At the DFT-PBEsol level, Mn2Ni3 [R-3m] ((10-10) biaxial strain, ε = -1.2%) shows a spin polarization around the Fermi energy of -29.93 % and an average in-plane stress (tensile positive) of -5.887 GPa.

At the DFT-r2SCAN level, ordered Hf0.25Ti0.75O2 [Cm] shows a shortest O nearest-neighbour distance of 1.898 Å and a d_max from O to its first coordination shell of 2.131 Å.